1. Tb3NbO7 in Cmcm, (201) surface: G0W0@r²SCAN, with the vacuum from r²SCAN (remark: a learned potential puts a cut that couldn't be used 0.23 J/m² lower; the crystal distorts in a learned potential; 4f levels left out) depth of the G0W0 conduction band minimum below the vacuum level at the most stable surface 3.15 eV, ionisation energy of the most stable surface (G₀W₀) 7.98 eV
2. calcium selenite (CaSeO3) in #14, (100) slab: G0W0@r²SCAN, with the vacuum from r²SCAN depth of the G0W0 conduction band minimum below the vacuum level at the most stable surface 0.57 eV, ionisation energy of the most stable surface (G₀W₀) 7.64 eV
3. Sc2BaTe4 in #62, (100) slab: band alignment in G0W0 (on r²SCAN's bands) depth of the G0W0 conduction band minimum below the vacuum level at the most stable surface 3.21 eV
4. Al2Si2O7 in C2/c, (11-1) surface: G0W0@r²SCAN, with the vacuum from r²SCAN depth of the G0W0 conduction band minimum below the vacuum level at the most stable surface 1.62 eV, ionisation energy of the most stable surface (G₀W₀) 10.49 eV
5. Ca2AlNbO6 in Fm-3m, (100) surface: band alignment in G0W0 (on r²SCAN's bands) (remark: from the mean of two faces 0.7 eV apart; about 1.6 eV more on a face of like energy; the crystal distorts in a learned potential) depth of the G0W0 conduction band minimum below the vacuum level at the most stable surface 1.43 eV
6. ZrSi2O6 in #15, (110) slab: G0W0@r²SCAN, with the vacuum from r²SCAN (remark: about 1.4 eV more on a face of like energy) depth of the G0W0 conduction band minimum below the vacuum level at the most stable surface 0.93 eV, ionisation energy of the most stable surface (G₀W₀) 9.21 eV
7. Zr3GeO8 in #121, (001) slab: G0W0@r²SCAN, with the vacuum from r²SCAN depth of the G0W0 conduction band minimum below the vacuum level at the most stable surface 2.87 eV, ionisation energy of the most stable surface (G₀W₀) 9.02 eV
8. zinc hexafluorosilicate (ZnSiF6) in #148, (01-12) slab: band alignment in G0W0 (on r²SCAN's bands) depth of the G0W0 conduction band minimum below the vacuum level at the most stable surface 2.24 eV
9. X2-Y2SiO5 in C2/c, (20-1) surface: G0W0@r²SCAN, with the vacuum from r²SCAN (remark: about 0.6 eV more on a face of like energy) depth of the G0W0 conduction band minimum below the vacuum level at the most stable surface 0.86 eV, ionisation energy of the most stable surface (G₀W₀) 8.17 eV
10. weberite-type TaLa3O7 in #63, (101) slab: G0W0@r²SCAN, with the vacuum from r²SCAN depth of the G0W0 conduction band minimum below the vacuum level at the most stable surface 1.37 eV, ionisation energy of the most stable surface (G₀W₀) 7.03 eV
11. Bi4O4Se3 in #38, (010) slab: band alignment in G0W0 (on r²SCAN's bands) (remark: a learned potential puts a cut that couldn't be used 0.09 J/m² lower) depth of the G0W0 conduction band minimum below the vacuum level at the most stable surface 3.46 eV
12. ordered In0.5GaAl0.5O3 in #15, (110) slab: G0W0@r²SCAN, with the vacuum from r²SCAN (remark: about 0.4 eV more on a face of like energy) depth of the G0W0 conduction band minimum below the vacuum level at the most stable surface 3.97 eV, ionisation energy of the most stable surface (G₀W₀) 8.58 eV
13. YAP (yttrium orthoaluminate), (100) slab: G0W0@r²SCAN, with the vacuum from r²SCAN (remark: about 0.3 eV less on a face of like energy) depth of the G0W0 conduction band minimum below the vacuum level at the most stable surface 0.17 eV, ionisation energy of the most stable surface (G₀W₀) 8.54 eV
14. rubidium aluminate (RbAlO2) in #227, (111) slab: band alignment in G0W0 (on r²SCAN's bands) (remark: from the mean of two faces 0.8 eV apart; the crystal distorts in a learned potential) depth of the G0W0 conduction band minimum below the vacuum level at the most stable surface 0.03 eV
15. Y3SbO7 in #63, (011) slab: G0W0@r²SCAN, with the vacuum from r²SCAN depth of the G0W0 conduction band minimum below the vacuum level at the most stable surface 2.21 eV, ionisation energy of the most stable surface (G₀W₀) 7.72 eV
16. ordered Sc0.5Al0.5N in #33, (100) slab: G0W0@r²SCAN, with the vacuum from r²SCAN depth of the G0W0 conduction band minimum below the vacuum level at the most stable surface 0.83 eV, ionisation energy of the most stable surface (G₀W₀) 5.65 eV